Within r²SCAN, As on Ta's site in B-Ta2O5 [C2/c] is found to have a unpaired electrons (charge +2) of 0.0, a unpaired electrons (charge +1) of 1, a unpaired electrons (charge 0) of 0.0 and a unpaired electrons (charge -2) of 0.0.
an O interstitial at the Σ9 (221)/[11̄0] symmetric tilt GB in CsCl-type NiAl (1 solute atom per 0.74 nm²) was studied in r²SCAN (remark: not checked against measurements), where its segregation energy from an interstitial site in bulk NiAl (negative if bound) (most stable site) equals -2.00 eV.
Within ωB97M-V with measured sublimation enthalpies, the reaction 4 Zn(C2H5)2(g) + MoCl4(g) → Mo(s) + 4 Zn(C2H5)Cl(g) + 4 C2H4(g) + 2 H2(g) (remark: this method missed its lab check) is found to have a reaction enthalpy at 298 K of -1.63 eV.
Within rev-vdW-DF2, Ru(tmm)(CO)3 adsorbed on Ru(0001) precovered with 10.1 H per nm² (1.59 nm² cell, tmm: trimethylenemethane) (remark: an adsorbed state may be short-lived; the search may have missed a lower arrangement of the layer) is found to have a shortest bond from adsorbate Ru to surface Ru of 2.71 Å, a shortest bond from adsorbate C to surface Ru of 1.96 Å, a longest Ru-C bond length within the adsorbate of 2.22 Å, a longest C-C bond length within the adsorbate of 1.49 Å and a longest C-O bond length within the adsorbate of 1.19 Å.
a single gas-phase pair of neutral Ar and I atoms (lowest state identified, spin-unrestricted SCF) was studied in scalar-relativistic r2SCAN (remark: spin-contaminated, so the true ground state's may differ), where its net number of unpaired spins (0.25 Å apart) equals 1.
an extra H atom in amorphous Ta2N (in one cell, at the highest saddle of the easiest endless path, with nearby atoms Ta 1.80, Ta 1.89, Ta 1.94 Å away, without zero-point energy) was studied in PBEsol on rescaled r2SCAN geometries (remark: not checked against measurements; for H in metallic glasses such barriers are mostly above the measured ones; a learned potential made the glass), where its activation energy of permeation (per atom, from H2 gas) equals -0.05 eV and its activation energy of diffusion equals 0.69 eV.
Within ωB97M-V//ωB97X-D3(BJ), the dissociation of IrClBr₂⁻ into IrClBr⁻ and Br in the gas phase (remark: not checked against measurements; a ground state's spin is unsure) is found to have a dissociation energy at 0 K of 2.26 eV.
the CH₃I adsorbate on the N/Ti-terminated TiN(100) facet was studied in r2SCAN+rVV10//rev-vdW-DF2 (remark: the same calculation in rev-vdW-DF2 missed its lab check on binding energies), where its harmonic free energy of adsorption at 10 Pa (200 °C) equals 0.49 eV, its harmonic free energy of adsorption at 10 Pa (300 °C) equals 0.70 eV and its harmonic free energy of adsorption at 10 Pa (400 °C) equals 0.92 eV.
Within PBEsol ΔSCF on r2SCAN+rVV10 geometries, a surface Zn atom (bonded to 3 O, and to N of the adsorbate; level with the adsorbate-free surface's top heavy atom; Zn-O 1.94 to 2.06 Å, Zn-adsorbate N 2.03 Å) beside the adsorbed product of the step Hf(NMe2)4 → Hf(NMe2)3* + NMe2* on clean wurtzite ZnO(101̄0) (surface coverage 0.75 nm⁻²) (remark: its lab check passed, but had no case like this; its calibration, in a metal, may not carry over; the product may have lower forms) is found to have a core-level Zn 2p3/2 binding energy (from the vacuum level of the adsorbate-free surface, calibrated to one measured line) of 1026.49 eV.
An O atom (bonded to 1 In and 3 Zn; 3.28 Å from the defect) at an O vacancy holding two H (charge 0; as two H on metals; the missing O was bonded to 1 In and 3 Zn; nearest metals Zn at 2.1 Å, Zn at 2.1 Å, Zn at 2.3 Å, In at 2.3 Å and Zn at 3.2 Å) in amorphous In-Zn oxide (In:Zn = 1:3) was studied in HSE06 on r2SCAN geometries (remark: such values missed their lab check; a learned potential made the glass; the sign means little, as η is near 1), where its quadrupole coupling C_Q of ¹⁷O equals 1.27 MHz.
Within HSEsol, an interstitial H atom next to a Ca vacancy in fluorite calcium difluoride (ground-state structure at each charge state q) (remark: not checked against measurements) is found to have a relaxation volume (charge -1, Fermi level at the valence band top) of 9.4 Å³, a relaxation volume (charge -1, Fermi level at the conduction band bottom) of -1.7 Å³, a slope of the formation energy with tensile biaxial strain in the (001) plane (charge -1, Fermi level at the valence band top, minimum over orientations) of -109 meV/%, a slope of the formation energy with tensile biaxial strain in the (001) plane (charge -1, Fermi level at the valence band top, maximum over orientations) of -61 meV/%, a slope of the formation energy with tensile strain under uniaxial stress along [110] (charge -1, Fermi level at the valence band top, minimum over orientations) of -33 meV/% and a slope of the formation energy with tensile strain under uniaxial stress along [110] (charge -1, Fermi level at the valence band top, maximum over orientations) of -16 meV/%.
Within HSE06-D3(BJ)//r2SCAN+rVV10, the reaction O-H* + Mo(NtBu)2(NMe2)2 → O-Mo(NtBu)(NHtBu)(NMe2)2* (Mo(NtBu)2(NMe2)2 = bis(tert-butylimido)bis(dimethylamido)molybdenum) on methyl-terminated amorphous SiO₂ with residual OH (2.8 Si-CH₃ and 1.4 OH per nm²), a model of SiOCH (lateral cell area: 1.45 nm²) (remark: not checked against measurements; one patch of a glass that a learned potential made; the slab may have a lower form) is found to have a reaction energy (from the separated reactants to the adsorbed products) of -1.28 eV.
SiMe4 adsorbed on amorphous Si3N4 with 4.3 NH2 and 4.3 NH per nm² (non-dissociative adsorption, θ = 0.86 nm⁻²) was studied in rev-vdW-DF2//r2SCAN+rVV10 (remark: not checked against measurements; one small patch, and a learned potential made the glass; the surface is metastable, as it has a lower form), where its adsorption energy (negative if bound) equals -0.41 eV.
Within LAK on r2SCAN geometries, an O atom (bonded to 3 In and 1 Zn; 2.85 Å from the defect) at interstitial H (charge -1; as H on metal; nearest metals Zn at 1.6 Å, Zn at 1.8 Å, Ga at 2.8 Å, Ga at 3.0 Å and In at 3.1 Å) in InGaZnO₄ (amorphous, quench rate = 3 K/ps) (remark: such values missed their lab check; a learned potential made the glass; usually not the lowest form at this charge) is found to have a quadrupole coupling C_Q of ¹⁷O of 1.69 MHz.
The reaction Mo(cht)(CO)3 → Mo(cht)(CO)2* + CO (Mo(cht)(CO)3 = tricarbonyl(cycloheptatriene)molybdenum) on amorphous TiO2 with 4.1 OH per nm² (1.46 nm² cell) was studied in HSE06-D3(BJ)//r2SCAN+rVV10 (remark: r2SCAN+rVV10 missed its lab check on barriers; one patch of a glass that a learned potential made), where its activation barrier (from the adsorbed state) equals 1.73 eV and its transition-state energy (relative to the separated reactants) equals 0.48 eV.
Within RPA@r2SCAN on r2SCAN+rVV10 geometries, orthorhombic Pca2₁ HfO₂ (stress-free, uniform polarization reversal through the tetragonal structure) (remark: not checked against measurements) is found to have a switching barrier of 83.9 meV per formula unit.
The reaction HBpin → B(pin)* + H* (HBpin = pinacolborane) on amorphous Al2O3 with 7.2 OH per nm² (1.11 nm² cell) was studied in HSE06-D3(BJ)//r2SCAN+rVV10 (remark: r2SCAN+rVV10 missed its lab check on barriers; one patch of a glass that a learned potential made; the slab has a lower form), where its transition-state energy (relative to the separated reactants) equals -0.51 eV.
an Al atom dissolved interstitially in amorphous Al₃O₃N (+3 charge state, Fermi level at the middle of the gap, averaged over supercells using the most stable site in each) was studied in r2SCAN+rVV10 on r2SCAN geometries (remark: not checked against measurements; a learned potential made the glass; the glass settled further in some cells), where its solution energy (against bulk Al) equals -0.72 eV and its solution energy (against a free Al atom) equals -4.46 eV.
Within HSE, a C vacancy next to B substituting for Si in 4H-carborundum (4H polytype, charge 0, spin 1/2, on the hexagonal site of C and the quasi-cubic site of Si, about Cs symmetry, nucleus: B with 3 C at 1.63 to 1.64 Å, part of the defect, 3.54 Å from the atom with the most spin) (remark: in a test radical the isotropic part was over 25% off the all-electron value) is found to have a principal ¹¹B hyperfine value (smallest in size) of 0.17 MHz, a principal ¹¹B hyperfine value (middle in size) of -1.14 MHz, a principal ¹¹B hyperfine value (largest in size) of -1.39 MHz and a core-polarization part of the isotropic ¹¹B hyperfine coupling of -0.04 MHz.
Within DD-PBE0 on r2SCAN geometries, an extra Ge atom in fluorosilicate glass (SiOF) with 7% F (total charge +1, sample mean over the set of cells) (remark: not checked against measurements; the glass is a bond-switching model) is found to have a barrier to migrate 10 Å from its lowest site of 0.75 eV.
gaseous Mg(SH)2⁺ (doublet, cation of: bis(sulfanyl)magnesium) was studied in ωB97X-D3(BJ), where its Mg-S distance (center to ligand) equals 2.312 Å and its S-Mg-S angle equals 81 degrees.
An O atom (bonded to 4 In; 3.08 Å from the defect) at interstitial H (charge +1; as a hydroxyl; nearest metals In at 2.6 Å, In at 2.6 Å, Ga at 2.8 Å, In at 2.8 Å and In at 3.2 Å) in amorphous In-Ga oxide (In:Ga = 3:1) was studied in r²SCAN (remark: not checked against measurements; a learned potential made the glass; includes a lasting rearrangement of the glass; without the cell's charged background, about 0.2 eV higher per unit of positive charge; with the core hole its sign may differ), where its initial-state O 1s binding-energy shift (relative to its element's mean in the defect-free film) equals -0.28 eV and its initial-state O 1s binding-energy shift (relative to the same atom without the defect) equals 0.09 eV.
the reaction Rh(CH3CH(CH2)CH3)F* → Rh(CH3CH(CH2)CH3)* + F* on Al/Rh-terminated RhAl(110) was studied in r2SCAN+rVV10//rev-vdW-DF2 (remark: this method puts whole depositions too far uphill), where its reaction energy (each species adsorbed separately) equals -0.22 eV.
a shorted capacitor of polar (Pca21) HfO2 (001) between Mo(110) electrodes (6 cation planes thick, bcc Mo strained to fit the film, abrupt single-domain model, polarization counted from cubic fluorite) was studied in RPBE on r2SCAN+rVV10 geometries (remark: the same calculation in HSE06 missed its lab check; the film is so thin that its interfaces distort its middle), where its electron barrier (interface that the polarization points away from) equals 1.83 eV, its electron barrier (interface that the polarization points toward) equals 2.02 eV, its hole barrier (interface that the polarization points away from) equals 2.78 eV and its hole barrier (interface that the polarization points toward) equals 2.59 eV.